r2SCAN+rVV10 run on ZnEt2 adsorbed on bare α-MoO3(010), coverage 0.77 per nm², reacted: split into Zn (on O) and C4H10 (unbound), 2 Zn-C bonds opened and 1 C-C bond formed (remark: not checked against measurements; electrons probably enter the slab's conduction band, so it's sensitive to the cell and method; other products may be lower) finished: reactive adsorption energy from the gas (negative if exothermic) = -2.28 eV
binary-encounter-Bethe (BEB) theory on Hartree-Fock orbitals with an ωB97M-V threshold run on gaseous MoCl3Br, name: bromotrichloromolybdenum (remark: not checked against measurements; Hartree-Fock's electronic state may differ from DFT's) finished: total cross section for ionization by electron impact at 70 eV = 16.5 Å², total cross section for ionization by electron impact at 100 eV = 15.9 Å², total cross section for ionization by electron impact at 200 eV = 12.5 Å², total cross section for ionization by electron impact at 500 eV = 7.22 Å², total cross section for ionization by electron impact at 1000 eV = 4.35 Å²
r2SCAN+rVV10 run on a 5-layer stack of WSe2 in AbA BcB CaC AbA BcB stacking, sites lettered from the bottom, anions in capitals (remark: not checked against measurements) finished: conduction band minimum at 0.56 of the way along Γ–K relative to the top vacuum level = -3.924 eV, fraction of the CBM state localized on layer 1 from the bottom = 24 %, fraction of the CBM state localized on layer 2 from the bottom = 39 %, fraction of the CBM state localized on layer 3 from the bottom = 26 %, fraction of the CBM state localized on layer 4 from the bottom = 9 %, fraction of the CBM state localized on layer 5 from the bottom = 2 %
ωB97M-V/C-PCM//B3LYP-D4 run on process H2O + SiH(OH)2(NHSiH3) → SiH3(NH2) + SiH(OH)3 in the aqueous phase, in pure water, 1 M undissociated molecules, continuum solvation only (remark: checked against only a few measurements) finished: ΔrG(25 °C) = -41.7 kJ/mol